Computed values

Calculations on BN [P-6m2] (+0.5% uniaxial strain along [0001]) with rVV10 yield a lowest zone-centre optic mode frequency (negative when imaginary) of 45.83 1/cm.
With vdW-DF2, we obtain for antiperovskite Ca3SnO [Pm-3m] (-0.75% biaxial strain in the (111) plane) a lowest zone-centre optic mode frequency (negative when imaginary) of 101.9 1/cm.